First-principles data

According to transition-state theory on HSE06-D3(BJ)//r2SCAN+rVV10, the etch step (*O)SiF3 + HF(g) + NH3(g) → *OH + NH3(g) + SiF4(g) (HF breaking the last Si-O back bond, with NH3 as the proton's relay; once the site has reacted with 1 HF) on α-quartz SiO2(0001) with 9.7 geminal silanols per nm² (1.44 nm² cell) (remark: r2SCAN+rVV10 missed its lab check on barriers; a barrierless path may exist; a lower path may exist; the products lie above the transition state) has a log10 k_f (s⁻¹) at 25 °C, from an intermediate over the barrier of -10.2, a log10 k_f (s⁻¹) at 250 °C, from an intermediate over the barrier of 0.2 and a log10 k_f (s⁻¹) at 600 °C, from an intermediate over the barrier of 5.8.

According to transition-state theory on rev-vdW-DF2//r2SCAN+rVV10, the reaction O-WCl4* + H2O → O-WCl3(OH)* + HCl (co-reactant's ligand exchange; following O-H* + WCl5 → O-WCl4* + HCl; the grafted W is bonded to one O and one OH of the surface) on amorphous InGaZnO4 with an areal OH density of 6.9 groups/nm² (1.16 nm² surface cell) (remark: r2SCAN+rVV10 missed its lab check on barriers; a higher saddle may lie on the way; a lower path may exist; one patch of a glass that a learned potential made; the barrier may be largely the molecule's release from another site; the reference surface relaxed to a lower form; the starting fragment isn't quite the equation's) has a log10[k(400 °C)/s⁻¹], starting from the adsorbed state of 3.8.

According to transition-state theory on RPBE//r2SCAN+rVV10, the reaction N2H4(g) + C2H5* → N2H3* + C2H6(g) (exchange with a surface group; the molecule's H atom bonds to the surface group's C atom, and the rest of the molecule stays on the surface) at a surface Ga atom on otherwise unpassivated GaN(11-20) surface (H* on an N next to the site, 1.14 nm² cell) (remark: not checked against measurements) has a log10[k(700 °C)/s⁻¹], starting from the adsorbed state of 4.9, a log10[k(900 °C)/s⁻¹], starting from the adsorbed state of 6.3 and a log10[k(1100 °C)/s⁻¹], starting from the adsorbed state of 7.4.

According to transition-state theory on rev-vdW-DF2//r2SCAN+rVV10, the reaction NH2* → NH* + H* (decomposition of an adsorbed fragment; the group's H moves to a surface C atom that is bonded to its site) at the two atoms of one dimer (C-NH2 and bare C) on otherwise H-covered diamond(001)-2×1 (1.01 nm² cell) (remark: r2SCAN+rVV10 missed its lab check on barriers) has a log₁₀ of the first-order rate constant for crossing the barrier from the start of the path, in s⁻¹, at 700 °C of 6.5, a log₁₀ of the first-order rate constant for crossing the barrier from the start of the path, in s⁻¹, at 900 °C of 7.6 and a log₁₀ of the first-order rate constant for crossing the barrier from the start of the path, in s⁻¹, at 1100 °C of 8.4.

At the transition-state theory on RPBE//r2SCAN+rVV10 level, the ligand transfer F* + SiBr(CH3)3 → Br* + SiF(CH3)3, which hands Br to a top Zn atom (originally bonded to 4 F and 1 O) on fluorinated wurtzite ZnO(10-10), with 11.9 F per nm² (1.34 nm² cell) (remark: r2SCAN+rVV10 missed its lab check on barriers; the barrier may be largely the molecule's release from another site; the surface is metastable, as it has a lower form) shows a log10 of the kinetic constant in s⁻¹ for the adsorbed molecule passing over the barrier at 150 °C of -3.4, a log10 of the kinetic constant in s⁻¹ for the adsorbed molecule passing over the barrier at 250 °C of -0.4 and a log10 of the kinetic constant in s⁻¹ for the adsorbed molecule passing over the barrier at 350 °C of 1.7.

At the transition-state theory on r2SCAN+rVV10 level, the etch step *Ta + *OH + HF(g) + HF(g) → *Ta-F + HF(g) + H2O(g) (HF turning OH into H2O, with a second HF as the proton's relay) on amorphous Ta2O5 slab terminated with OH at an areal density of 4.7 nm⁻² (at a site with one Ta that starts bonded to O at 1.88, O at 1.89, O at 1.90, O at 1.91 and O at 2.05 Å, 1.27 nm² cell) (remark: not checked against measurements; a barrierless path may exist; a higher saddle may lie on the way; a lower path may exist; one patch of a glass that a learned potential made; the products lie above the transition state; the surface is metastable, as it has a lower form) shows a log base 10 of the per-second reaction rate constant of the adsorbed species at 25 °C of 4.5, a log base 10 of the per-second reaction rate constant of the adsorbed species at 250 °C of 8.1 and a log base 10 of the per-second reaction rate constant of the adsorbed species at 600 °C of 10.1.

At the transition-state theory on RPBE//r2SCAN+rVV10 level, the reaction SiCl3* + H* → SiCl2* + HCl(g) (elimination from an adsorbed fragment; the group's Cl leaves with the other site's H, and its Si atom bonds to that site) at the two atoms of one dimer (Ge-SiCl3 and Ge-H) on otherwise H-covered Ge(001)-2×1 (2.56 nm² cell) (remark: not checked against measurements) shows a log₁₀ of the first-order rate constant for barrier crossing at 300 °C, in s⁻¹ of -5.4, a log₁₀ of the first-order rate constant for barrier crossing at 400 °C, in s⁻¹ of -2.5 and a log₁₀ of the first-order rate constant for barrier crossing at 500 °C, in s⁻¹ of -0.3.

At the transition-state theory on rev-vdW-DF2//r2SCAN+rVV10 level, the reaction O-H* + Ti(NMe2)4 → O-Ti(NMe2)3* + HNMe2 (first ligand exchange) on 4H-SiC(0001) with one OH on each top Si atom (0.98 nm² surface cell) (remark: r2SCAN+rVV10 missed its lab check on barriers; on the hexagonally stacked one of this polytype's two terraces) shows a log10[k(100 °C)/s⁻¹], starting from the adsorbed state of 11.2, a log10[k(200 °C)/s⁻¹], starting from the adsorbed state of 11.4, a log10[k(300 °C)/s⁻¹], starting from the adsorbed state of 11.6 and a log10[k(400 °C)/s⁻¹], starting from the adsorbed state of 11.7.

According to transition-state theory on HSE06-D3(BJ)//r2SCAN+rVV10, the reaction H2S → SH* + H* (dissociative adsorption) on adsorbate-free rutile TiO2(110) (1.15 nm² surface cell) (remark: r2SCAN+rVV10 missed its lab check on barriers; sensitive to the slab's thickness) has a log10[k(100 °C)/s⁻¹], starting from the adsorbed state of 11.2, a log10[k(200 °C)/s⁻¹], starting from the adsorbed state of 11.4, a log10[k(300 °C)/s⁻¹], starting from the adsorbed state of 11.5 and a log10[k(400 °C)/s⁻¹], starting from the adsorbed state of 11.6.

At the transition-state theory on HSE06-D3(BJ)//r2SCAN+rVV10 level, the reaction NH3(g) → NH2* + H* (dissociative adsorption; NH2 goes to the B atom and H to the N atom) at two bonded surface atoms (bare B and bare N) on clean GaN(10-10) (1.32 nm² cell) (remark: r2SCAN+rVV10 missed its lab check on barriers; a higher saddle may lie on the way; the adsorbed state is at another site) shows a log10[k(700 °C)/s⁻¹], starting from the adsorbed state of 4.5, a log10[k(900 °C)/s⁻¹], starting from the adsorbed state of 6.0 and a log10[k(1100 °C)/s⁻¹], starting from the adsorbed state of 7.1.

At the transition-state theory on RPBE//r2SCAN+rVV10 level, the reaction OMe* → O* + CH3* (ligand's decomposition on a metal; following MeOH → OMe* + H) on Ir(111) clean surface (1.02 nm² surface cell) (remark: not checked against measurements) shows a log₁₀ of the first-order rate constant for crossing the barrier from the start of the path, in s⁻¹, at 100 °C of -5.0, a log₁₀ of the first-order rate constant for crossing the barrier from the start of the path, in s⁻¹, at 200 °C of -1.2, a log₁₀ of the first-order rate constant for crossing the barrier from the start of the path, in s⁻¹, at 300 °C of 1.3 and a log₁₀ of the first-order rate constant for crossing the barrier from the start of the path, in s⁻¹, at 400 °C of 3.1.

At the transition-state theory on ωB97M-V//r2SCAN+rVV10 level, the reaction O-H* + LaCp3 → O-La(C5H5)2* + CpH (first ligand exchange) on hydroxylated hexagonal-phase La2O3 (0001) (OH coverage = 10.0 nm⁻²) (1.20 nm² surface cell) (remark: r2SCAN+rVV10 missed its lab check on barriers; a barrierless path may exist; a higher saddle may lie on the way; the products lie above the transition state) shows a log10[k(100 °C)/s⁻¹], starting from the adsorbed state of 0.9, a log10[k(200 °C)/s⁻¹], starting from the adsorbed state of 3.3, a log10[k(300 °C)/s⁻¹], starting from the adsorbed state of 4.9 and a log10[k(400 °C)/s⁻¹], starting from the adsorbed state of 6.0.